First-principles data

Q: What does DFT-PBEsol give for AuCuSnBi (space group P3m1, #156)?
A: The formation enthalpy is -0.06 eV/atom.

In the lab, ZnSe (α, F-43m) shows a formation enthalpy of -0.8836 eV/atom (298.15 K, third-law evaluation, transpiration vapour pressure).
Task: estimate the PBE+D4 result for 2H-zinc selenide (remark: doubtful: it includes the strain energy of another functional's geometry).
Answer: formation enthalpy -0.67 eV/atom